Simulation summary

Task: estimate the r2SCAN+rVV10 result for Ca6Cd2As2S5 (#166).
Answer: bulk modulus 60 GPa

Task: estimate the r2SCAN result for Cu2TiAl (#225).
Answer: shear modulus 67 GPa and Young's modulus 175 GPa